Calculated properties

| Crystal | Symmetry | Functional | Result |
|---|---|---|---|
| Cs4AuI7 | C2/m | r2SCAN+rVV10 | mean Bader charge (Cs) 0.82 e; mean Bader charge (Au) 0.06 e; mean Bader charge (I) -0.48 e |
| NASICON-type In<sub>2</sub>Li<sub>3</sub>O<sub>12</sub>P<sub>3</sub> | R-3 | DFT (r2SCAN) | mean Bader charge (Li) 0.91 e; mean Bader charge (In) 2.12 e; mean Bader charge (P) 3.88 e; mean Bader charge (O) -1.55 e |
| monoclinic AcHgO<sub>3</sub>Rb | P2<sub>1</sub>/m | DFT (r2SCAN) | mean Bader charge (Rb) 0.84 e; mean Bader charge (Hg) 0.77 e; mean Bader charge (Ac) 2.24 e; mean Bader charge (O) -1.28 e |
| hexagonal AuInS<sub>2</sub> | P6<sub>3</sub>/mmc | DFT (r2SCAN) | mean Bader charge (Au) 0.18 e; mean Bader charge (In) 1.45 e; mean Bader charge (S) -0.81 e |